Computed values

## titanium substituted on the Cu sublattice at the symmetric (112)[1-10] tilt grain boundary in θ-CuAl2, solute concentration per unit boundary area: 1.21 nm⁻²
PBEsol results
remark: not checked against measurements; may include another fault beside the boundary; a lower structure may exist
ΔE_seg, most stable site, referenced to the like site in bulk CuAl2 (negative for binding): -1.25 eV